1. SrSeO3 [Pnma]: HSE06+D3 (remark: with a line 99% as strong at 849 cm⁻¹) ω of the strongest Raman line (ω > 50 cm⁻¹, HSE06) 780 cm-1
2. CdMg2O3 [P-3m1]: HSE06 ω of the strongest Raman line (ω > 50 cm⁻¹, HSE06) 605 cm-1, HSE06 Raman efficiency of the most intense line above 50 cm⁻¹ 85.5 10⁻⁹ per cm and steradian, HSE06 Raman efficiency summed over all non-longitudinal modes above 50 cm⁻¹ 162.9 10⁻⁹ per cm and steradian, fraction of the total integrated Raman intensity in the strongest peak (HSE06) 52 %, ω_max(Γ) in HSE06 without LO-TO splitting 605 cm-1
3. Ga2O7Zn4 [P63/mmc]: HSE06 (remark: with a line 95% as strong at 74 cm⁻¹) ω of the strongest Raman line (ω > 50 cm⁻¹, HSE06) 654 cm-1
4. Hg2MgTe3 [Cc]: HSE06 ω of the strongest Raman line (ω > 50 cm⁻¹, HSE06) 53 cm-1, HSE06 Raman efficiency of the most intense line above 50 cm⁻¹ 1008.8 10⁻⁹ per cm and steradian, HSE06 Raman efficiency summed over all non-longitudinal modes above 50 cm⁻¹ 2772.2 10⁻⁹ per cm and steradian, fraction of the total integrated Raman intensity in the strongest peak (HSE06) 36 %, ω_max(Γ) in HSE06 without LO-TO splitting 251 cm-1